{"formula": "Ca2ScSbO6", "sg": "P21/c", "xc": "PBEsol", "formation energy [eV per atom]": -2.8}
{"formula": "SiSn", "sg": "P4322", "case": "(001) surface, 11.9 Å film, hydrogen-capped", "xc": "r2SCAN", "ionization potential (IP) [eV]": 4.9}
{"formula": "Hf6AgSb2", "sg": "P-62m", "xc": "SevenNet-l3i5 (machine-learned potential)", "c44 [GPa]": 51.10, "νH": 0.395, "longitudinal sound velocity vl (polycrystalline) [km s⁻¹]": 3.540, "transverse sound velocity vt of the polycrystalline aggregate [km s⁻¹]": 1.474, "elastic Debye temperature θD [K]": 177.8}
{"formula": "PdPt4Ru", "sg": "P4/mmm", "case": "(110) face, t_film = 3.9 Å", "xc": "HSE06", "workfunction [eV]": 5.6}
{"formula": "Al4Ir5Hf", "sg": "P4/mmm", "case": "(110) face, t_film = 6.3 Å", "xc": "r2SCAN", "workfunction [eV]": 4.8}
{"formula": "MgTaGe", "sg": "P4/nmm", "case": "(001) surface, 14.0 Å film", "xc": "r2SCAN", "E_surf [J m-2]": 0.9}
{"formula": "TaIrNi4", "sg": "F-43m", "xc": "MS-PBEl", "atomic volume [A^3/atom]": 12}
{"formula": "NpOI", "sg": "P4/nmm", "case": "Te on the I site, 1/8 substitution", "xc": "TM", "remark": "doubtful: it includes the strain energy of another functional's geometry", "ΔE_sub [eV]": -0.1}
{"formula": "hexagonal VB2", "case": "(10-11) face, t_film = 15.6 Å", "xc": "r2SCAN", "density of states N(E) averaged over approximately EF ± 0.2 eV [states/eV per atom]": 0.354}
{"formula": "Zn2Be2STe3", "sg": "P-4m2", "case": "In on the Be site, 1/8 substitution", "xc": "BEEF-vdW", "ΔE_sub [eV]": 0.9}
{"formula": "CuAg6", "sg": "R-3", "xc": "r2SCAN", "lattice constant a [Å]": 7.565, "unit-cell parameter c [Å]": 6.994}
{"formula": "AlK2F6", "sg": "P-3m1", "case": "(11-20) face, t_film = 11.2 Å", "xc": "PBEsol", "workfunction [eV]": 8.2}